{"formula": "monoclinic BaZrSiO5", "sg": "C2/c, no. 15", "case": "neutral interstitial hydrogen atom, periodic cell with 32 atoms", "xc": "HSE", "calculated widest gap near the Fermi level [eV]": 3.551, "calculated gap between filled and empty levels [eV]": 3.551, "net spin moment of the cell [μB]": 1}
{"formula": "tetragonal SnGeSi", "sg": "I-4m2, no. 119", "case": "arsenic atom occupying a germanium lattice site, on 1 of 10 sublattice sites", "xc": "HSE", "calculated widest gap near the Fermi level [eV]": 0.384, "calculated gap between filled and empty levels [eV]": 0.000}
{"formula": "monoclinic Al2Ti2GeO9", "sg": "C2/m, no. 12", "case": "neutral oxygen self-interstitial, periodic cell with 56 atoms", "xc": "r²SCAN", "remark": "doubtful: the cell isn't fully relaxed", "calculated widest gap near the Fermi level [eV]": 2.689, "calculated gap between filled and empty levels [eV]": 2.689}
{"formula": "rhombohedral GeAs2Te4", "sg": "R-3m, no. 166", "case": "bismuth atom occupying an arsenic lattice site, 7.14% Bi substitution", "xc": "OFR2", "remark": "doubtful: a reported test of magnetic order or of stability may not show what is said of it", "calculated widest gap near the Fermi level [eV]": 0.386, "calculated gap between filled and empty levels [eV]": 0.386}
{"formula": "monoclinic MgZn5S2Se4", "sg": "Cm, no. 8", "case": "neutral vacancy on the zinc sublattice (site 1 of 5), periodic cell with 24 atoms", "xc": "HSE", "remark": "doubtful: the moment doesn't fit the electron count, so bands are partly filled on this k-mesh", "calculated widest gap near the Fermi level [eV]": 2.033, "calculated gap between filled and empty levels [eV]": 0.000, "net spin moment of the cell [μB]": 1.75, "largest spin moment on one atom [μB]": 0.326}
{"formula": "MgHgZn2S4", "sg": "R3m", "xc": "GGA-PBEsol", "calculated widest gap near the Fermi level [eV]": 0.940, "calculated gap between filled and empty levels [eV]": 0.940}
{"formula": "monoclinic Sc2In3AlN6 (scandium indium aluminum nitride)", "sg": "P2/m, no. 10", "xc": "GGA-PBEsol", "calculated widest gap near the Fermi level [eV]": 0.975, "calculated gap between filled and empty levels [eV]": 0.975}
{"formula": "Ga7AlP8", "sg": "Cm", "case": "B substituting for Ga (site 2 of 7), 14.3% B", "xc": "revPBE0", "calculated widest gap near the Fermi level [eV]": 2.004, "calculated gap between filled and empty levels [eV]": 2.004}
{"formula": "monoclinic Zn6SSe2Te3", "sg": "Cm, no. 8", "xc": "HSE", "calculated widest gap near the Fermi level [eV]": 1.379, "calculated gap between filled and empty levels [eV]": 1.379}
{"formula": "4H-silicon carbide", "sg": "P63mc, no. 186", "case": "silver atom occupying a silicon lattice site (site 1 of 2), 2.78% Ag substitution", "xc": "PBEsol+D3", "calculated widest gap near the Fermi level [eV]": 1.227, "calculated gap between filled and empty levels [eV]": 0.000, "experimental value": "undoped SiC (4H, P63mc): band gap 3.26 eV (indirect)"}
{"formula": "Ge8SSe3Te4", "sg": "Pm", "case": "neutral Te-on-Se antisite (site 2 of 3), 32-atom cell", "xc": "optB86b-vdW", "calculated widest gap near the Fermi level [eV]": 0.449, "calculated gap between filled and empty levels [eV]": 0.449}
{"formula": "triclinic Ni2B2ClF9", "sg": "P1, no. 1", "case": "middle dopant–dopant configuration", "xc": "HISS", "remark": "not the ground state", "calculated widest gap near the Fermi level [eV]": 5.720, "calculated gap between filled and empty levels [eV]": 5.720, "net spin moment of the cell [μB]": 8, "largest spin moment on one atom [μB]": 1.821}
{"formula": "rhombohedral KNa2ScBr6 (potassium sodium scandium bromide)", "sg": "R3, no. 146", "case": "titanium atom occupying a scandium lattice site, on 1 of 4 sublattice sites", "xc": "HSE", "calculated widest gap near the Fermi level [eV]": 2.761, "calculated gap between filled and empty levels [eV]": 2.761, "net spin moment of the cell [μB]": 1, "largest spin moment on one atom [μB]": 0.925}
{"formula": "orthorhombic cesium calcium iodide", "sg": "Cmcm, no. 63", "case": "selenium atom occupying an iodine lattice site (5-fold site), on 1 of 18 sublattice sites", "xc": "GGA-PBEsol", "calculated widest gap near the Fermi level [eV]": 2.741, "calculated gap between filled and empty levels [eV]": 0.503}
{"formula": "cubic tungsten dinitride", "sg": "Fd-3m, no. 227", "case": "selenium atom occupying a nitrogen lattice site, on 1 of 16 sublattice sites", "xc": "HSE", "calculated widest gap near the Fermi level [eV]": 1.461, "calculated gap between filled and empty levels [eV]": 0.000}
{"formula": "tetragonal aluminum telluride", "sg": "I41md, no. 109", "xc": "MN15-L", "calculated widest gap near the Fermi level [eV]": 2.130, "calculated gap between filled and empty levels [eV]": 2.130, "experimental value": "Al2Te3 (hexagonal, P63mc): band gap 2.3 eV"}
{"formula": "rhombohedral Rb5AgSb2 (rubidium silver antimonide)", "sg": "R-3m, no. 166", "case": "neutral vacancy on the silver sublattice, periodic cell with 32 atoms", "xc": "HSE", "remark": "doubtful", "calculated widest gap near the Fermi level [eV]": 0.626, "calculated gap between filled and empty levels [eV]": 0.626}
{"formula": "In2Se5", "sg": "I4/m", "case": "neutral In vacancy, 28-atom cell", "xc": "r2SCAN50", "calculated widest gap near the Fermi level [eV]": 1.571, "net spin moment of the cell [μB]": 2.999, "largest spin moment on one atom [μB]": 0.272}
{"formula": "orthorhombic vanadium pentoxide", "sg": "Pmmn, no. 59", "case": "phosphorus atom occupying a vanadium lattice site, on 1 of 8 sublattice sites", "xc": "GGA-PBEsol", "calculated widest gap near the Fermi level [eV]": 1.508, "calculated gap between filled and empty levels [eV]": 1.508, "experimental value": "undoped V2O5 (Pmmn): band gap 2.4 eV"}
{"formula": "LiNbO3-type ZnTiO3", "sg": "R3c", "case": "Ta substituting for Zn, 1 in 8", "xc": "HSE", "calculated widest gap near the Fermi level [eV]": 3.069, "calculated gap between filled and empty levels [eV]": 0.724, "net spin moment of the cell [μB]": 3, "largest spin moment on one atom [μB]": 0.733, "experimental value": "undoped ZnTiO3 (R-3): band gap 3.1 eV"}
{"formula": "chalcopyrite-type CuPN2", "case": "fluorine atom occupying a nitrogen lattice site, on 1 of 16 sublattice sites", "xc": "HSE", "calculated widest gap near the Fermi level [eV]": 2.809, "calculated gap between filled and empty levels [eV]": 2.809}
{"formula": "monoclinic Zn8S5Te3", "sg": "Cm, no. 8", "xc": "HSE", "calculated widest gap near the Fermi level [eV]": 1.774, "calculated gap between filled and empty levels [eV]": 1.774}
{"formula": "rhombohedral SnGe2Si3N8", "sg": "R3m, no. 160", "case": "bismuth atom occupying a germanium lattice site (4-fold site), on 1 of 4 sublattice sites", "xc": "DD-RSH-CAM", "remark": "doubtful", "calculated widest gap near the Fermi level [eV]": 0.440}
{"formula": "In3GaP3As", "sg": "Amm2", "xc": "HSE12s", "calculated widest gap near the Fermi level [eV]": 1.252, "calculated gap between filled and empty levels [eV]": 1.252}